Computed values

compound & symmetry & system & functional & remark & result \\
\hline
pristine Ru(0001) & - & reaction Ru(EtCp)2 → C14H17Ru* + H* (by C-H scission; Ru(EtCp)2 = bis(ethylcyclopentadienyl)ruthenium) at a full inhibitor layer of methoxytrimethylsilane (bound by SiMe3(OMe) → SiC4H11O* + ½ H2; 2.5 per nm²), less one molecule per cell,, slab cell with a surface area of 1.57 nm² & r²SCAN+rVV10 & - & reacting C-H distance at the transition state 1.44 Å; reacting H-Ru distance at the transition state 1.66 Å; reacting C-Ru distance at the transition state 2.10 Å \\
ZrO2 & Pca21 & N on O's site, on the 4a site with 3 Zr + 1 O neighbours at a mean 2.23 Å & HSE & a charge may not be stable; the host's gap may be too narrow; not checked against measurements & transition level above valence band (0/-1) 2.17 eV; transition level below conduction band (0/-1) 3.36 eV \\
unsupported 16-cation-layer Hf$_{0.5}$Zr$_{0.5}$O$_{2}$ (110) slab cleaved from the monoclinic P21/c phase & - & bare, with alternating planes of hafnium and zirconium & r²SCAN+rVV10 & not checked against measurements; the k-mesh can miss a band edge & electron affinity (from the bulk band edge, face with the higher vacuum level) 1.92 eV; electron affinity (from the bulk band edge, face with the lower vacuum level) 1.75 eV \\
P42/nmc tetragonal modification of HfO$_{2}$ & - & in-plane lattice fixed to the polar phase's (101) plane at 0% biaxial strain, most stable orientation of this phase & GGA-PBEsol & not checked against measurements & shortest edge of the pseudocubic cell 5.018 Å; middle edge of the pseudocubic cell 5.053 Å; longest edge of the pseudocubic cell 5.176 Å \\
clean (110) surface of RuAl & - & O atom (in C5MoO5; bonded to C, and to Ru of the surface; one of 2 alike) of reacted Mo(CO)6 (split into C5MoO5 (on Al and Ru) and CO (on Al and Ru)), surface concentration Γ = 1.00 nm⁻² & PBEsol ΔSCF on r²SCAN+rVV10 geometries & its lab check passed, but had no case like this; other products may be lower & core-level O 1s binding energy (from the Fermi level, calibrated to one measured line) 530.96 eV \\
interstitial oxygen in amorphous indium gallium zinc oxide (In:Ga:Zn = 3:2:1) & - & peroxide configuration when the defect charge is 0, one O coordinated to In at 2.12 and 2.18 Å, the other to In at 2.19 and 2.25 Å, Fermi energy at the conduction band edge, relative to ½O$_{2}$ & r²SCAN & a learned potential made the glass; not checked against measurements, and a related check on crystals missed; one site in one model & formation energy (charge 0) 0.50 eV; formation energy (charge -2) -0.41 eV \\
interstitial N at the coincidence interface of Si-terminated CoSi2(111) with Si-terminated 3C-SiC(111) & - & most stable site, one solute atom per 1.10 nm², matched at 9:13 surface cells, rotated by 13.9°, SiC strained by 1.5% and 1.5% & r²SCAN & an idealized interface, with no sites tried inside the SiC & shortest N-Si distance from the solute 1.77 Å; shortest N-Co distance from the solute 2.03 Å; Bader charge of the N solute -2.16 e; Voronoi volume of the N solute 9.1 Å³ \\
rhodium & Fm$\bar{3}$m & Ir_Rh at the (111) CTB & r²SCAN & not checked against measurements & segregation energy (on the site nearest the fault plane, negative if bound) 0.008 eV; segregation energy (on the lowest site near the fault, negative if bound) -0.007 eV \\
gaseous GaCl2(dmae) & - & name: dichloro(2-dimethylaminoethoxo)gallium & ωB97M-V without VV10//ωB97X-D3(BJ) & not checked against measurements & mean static electronic polarizability 16.6 Å³ \\
SiMe3(OH) adsorbed on bare TiN(100) & - & coverage 0.86 per nm², intact & rev-vdW-DF2 & the same calculation in r2SCAN+rVV10 missed its lab check & adsorption energy (negative if bound) -0.90 eV \\
the (-111) twin boundary in β-Ga2O3 & - & - & HSE & from thin grains and few k-points, so it can be tenths of an eV off & computed band gap 3.78 eV; highest occupied level relative to the bulk valence band maximum 0.17 eV; lowest empty level relative to the bulk conduction band minimum -0.21 eV \\
YNi4B & P6/mmm & - & r²SCAN + Boltzmann transport & this method missed its lab check & electron mean free path at 295 K, as ρλ over the phonon-limited resistivity (along a) 8.65 nm; electron mean free path at 295 K, as ρλ over the phonon-limited resistivity (along c) 9.42 nm; current-weighted electron mean free path at 295 K (along a) 9.93 nm; current-weighted electron mean free path at 295 K (along c) 10.1 nm \\